We ran r2SCAN on the (100) surface of CrCoAs2 (Pmn21) (5.2 Å thin film) and found that its avg. NN distance rNN is 2.380 Å, its slab thickness between the outermost nuclei is 3.794 Å and its min. internuclear distance is 2.325 Å.
We ran LDA on BaSr2Nb2O8 (R3m) (remark: doubtful: it includes the strain energy of another functional's geometry) and found that its Ba3Nb2O8–Sr3Nb2O8 mixing energy (R-3m endmembers as reference) is 20.45 meV atom⁻¹.